| formula | space group | case | theory | remark | surface energy [J/m2] |
|---|---|---|---|---|---|
| Li2BeI4 | I-4 | (001) surface | r2SCAN+rVV10 | - | 0.3 |
| MgInCl₃(101̄0) | P6₃/mmc, no. 194 | - | r2SCAN+rVV10 | - | 0.1 |
| BaAgP | P63/mmc | (11-24) surface | DFT-r2SCAN | - | 0.7 |
| SrAuIn₃(112) | I4mm, no. 107 | - | DFT-r2SCAN | - | 0.6 |
| LiPH₂Se₂(001) | C2/m, no. 12 | - | DFT-r2SCAN | - | 0.0 |
| POClF₂(301) | Pnma, no. 62 | - | r2SCAN+rVV10 | - | 0.1 |
| Mg₂TeO₅(100) | C2/c, no. 15 | - | DFT-r2SCAN | - | 1.1 |
| Li₆AgCd₂(022̄1) | R3̄m, no. 166 | - | DFT-r2SCAN | - | 0.7 |
| L12 trinickel silicide(110) | - | NM calculation | DFT-r2SCAN | - | 2.5 |
| SrAl₂As₂O₇(101̄4) | R3̄, no. 148 | - | DFT-r2SCAN | - | 1.0 |
| lithium calcium silicate (Li₂CaSiO₄) | I4̄2m, no. 121 | (001) surface | DFT-r2SCAN | - | 1.0 |
| CsK₂AlO₃(010) | C2/m, no. 12 | - | DFT-r2SCAN | - | 0.4 |
| zinc rhodium oxide (ZnRh₂O₄) | Fd3̄m, no. 227 | (100) surface | r2SCAN+rVV10 | may be polar | 2.2 |
| C₁₂H₇O₃F(010) | P1̄, no. 2 | - | r2SCAN+rVV10 | - | 0.1 |
| calcite-type ScBO3 | R-3c | (10-17) surface | DFT-r2SCAN | - | 1.2 |
| D011 nickel trialuminide(100) | - | NM calculation | DFT-r2SCAN | - | 1.4 |